crystal; symmetry; system; method; remark; result
gaseous CoCl2(NHMe2); -; name: dichloro(dimethylamine)cobalt; binary-encounter-Bethe (BEB) theory on Hartree-Fock orbitals with an ωB97M-V threshold; not checked against measurements; "total EI cross section (10 eV) 0.0116 Å²; total EI cross section (12 eV) 0.280 Å²; total EI cross section (15 eV) 2.06 Å²"
BN; F-43m; Cr on B's site, net spin 3 μB at charge 0 and 4 μB at charge -1; DD-r2SCAN; "the carrier changes its orbital on the way; from an extrapolated curve; such barriers missed their lab check, and real ones can be far lower"; classical barrier for electron capture at charge state 0 (configuration-coordinate diagram) 0.77 eV
In-Ga-Zn oxide (amorphous, 3:1:2 metal atomic ratio); -; "17 O atoms (those within 4 Å of the defect) at an O vacancy with one H 2.8 Å away (charge -1; as H on metal; the missing O was bonded to 1 In, 1 Ga and 2 Zn; the metals nearest to the vacant site are Ga at 1.5 Å, In at 1.8 Å, Zn at 2.7 Å, Zn at 2.9 Å and Zn at 3.0 Å)"; r2SCAN; "not checked against measurements; a learned potential made the glass; it may ionize in a larger cell; metals trap two of the electrons, and in HSE06 such forms are almost never as stable as charge +1; without the cell's charged background, about 0.2 eV higher per unit of positive charge"; mean initial-state chemical shift in O 1s binding energy with respect to the same sites in the defect-free host -0.16 eV
La2Si2O7 glass; -; reaction Si-O + HF → Si-F + H-O of one molecule with one Si-O bond, single representative site, bond length 1.61 Å, nearest neighbors 4 O for the attacked Si and 1 Si and 3 La for the leaving O, whose other bonds lie at 94°, 96° and 145° to the breaking bond; r2SCAN on r2SCAN+rVV10 geometries; "barely checked against measurements; a learned potential made the glass; other bonds change too; probably about 0.2 eV too low, to judge by coupled cluster on molecules; the search is unsure in glasses with a metal; includes the molecule's move from another atom, where it may react more easily; the attacked bond doesn't fully break"; activation energy E_a from the lowest-energy pre-reaction state at the bond 1.22 eV
In-Ga-Zn oxide (amorphous, 1:4:1 metal atomic ratio); -; "H atom (neighbours Zn at 1.67 Å (which has 4 O), In at 1.82 Å (5 O); nearest O at 2.44 and 2.55 Å) at interstitial H (charge -1; as H on metal; nearest metals Zn at 1.7 Å, In at 1.8 Å, Ga at 2.8 Å, Ga at 2.9 Å and Ga at 3.4 Å)"; LAK on r2SCAN geometries; "such values missed their lab check, which had only other elements; a learned potential made the glass; usually not the lowest form at this charge"; "²H C_Q 0.080 MHz; electric-field-gradient (EFG) asymmetry η 0.17"
Pb2ZrTiO6; R3m, no. 160; cobalt in an interstitial position, chemical potentials referenced to the elemental phases; HSE06; "a lower state may be missing; a hybrid suits this metal reservoir poorly; not checked against measurements"; "formation energy (E_F = E_g/2) 0.34 eV; favoured charge state with the Fermi energy at the middle of the band gap 2 e; formation energy (charge +3, Fermi level at VBM) -4.89 eV; formation energy (charge +2, Fermi level at VBM) -3.58 eV; formation energy (charge +1, Fermi level at VBM) -1.12 eV; formation energy (charge 0, Fermi level at VBM) 2.15 eV"
initially bare β-Si3N4(10-10), then modified (2 N replaced by 3 O: 3.0 per nm²); -; recoil ejection of SiO from the surface, kick along the outward normal to the group SiO as a whole with ligands that it shared with its neighbours, which has 2 Si-N, 1 Si-O and 1 O-Si bonds to the surface and whose Si lies 0.88 Å below the highest atom, 1.32 nm² cell at 0 K; HSE06 on r2SCAN geometries; not checked against measurements; energy cost of removing a neutral SiO group with both fragment and surface held rigid 14.28 eV
hydroxylated monoclinic HfO2(-111), with 2.3 terminal OH and 2.3 bridging OH per nm²; -; O atom (bonded to C, and to Hf of the surface) of intact adsorbed HCHO, coverage 0.76 per nm²; r2SCAN ΔSCF on r2SCAN+rVV10 geometries; "its lab check passed, but had no case like this; a bond of the surface opens"; "O 1s BE (vs. E_vac of the adsorbate-free surface, one-point calibration to experiment) 535.82 eV; O 1s CLS relative to the substrate component 0.61 eV; O 1s initial-state shift vs. the substrate line -0.28 eV; screening component of the substrate-referenced oxygen 1s binding-energy shift 0.89 eV"
O vacancy filled by one H in amorphous In-Sn-Zn oxide, In:Sn:Zn atomic ratio 4:1:1; -; charge state -1, H bonded to Sn (1.77 Å) and Zn (2.07 Å), closest O 2.62 Å away from H; r2SCAN; "a learned potential made the glass; this method's wavenumbers just missed their lab check"; "harmonic ν_max of H 1656 cm-1; Bader charge of H -0.41 e"
AlAs (space group F-43m) doped with 3.4×10²⁰ cm⁻³ Si occupying 1.56% of the As sublattice; -; non-SOC calculation, ordered array of neutral impurities, host at its undoped r2SCAN lattice constants; LAK on r2SCAN geometries; "not checked against measurements; its carriers are neither clearly free nor bound; the valence band edge is ill-defined"; "change in energy with doping of the lowest level arising from valence band edge splitting -0.203 eV; spectral weight w of the lowest-lying state split from the VB edge 25 %; E_v(doped) − E_v(undoped) for the second-lowest sublevel of the split edge 0.127 eV; spectral weight carried by the second-lowest component of the split valence band maximum 74 %"
cleavage of the Si–Cl bond in Si(SiH3)3–Cl (a cluster model of halogen-etched silicon) by HF in aqueous solution; -; 1 extra explicit H2O, 1 M etchant, associative mechanism; LC-ωPBE-D3(BJ)/SMD//B3LYP-D4; "this method missed its lab check; no saddle was found, so a constrained structure stands in for it; in ωB97M-V/SMD it lies below a neighboring minimum, so is no barrier from that side"; ΔG_TS2 relative to the free reactants (Si-Cl breaking, T = 25 °C) 49.1 kJ/mol
the gas-phase protolysis W(NH2)Br4 + NH3 → W(NH2)2Br3 + HBr; -; -; PW6B95-D3(BJ)//ωB97X-D3(BJ); "the same calculation in ωB97M-V missed its lab check on transition metals' reaction enthalpies; strong spin-orbit coupling is left out"; heat of reaction ΔH at 298 K 22.3 kJ/mol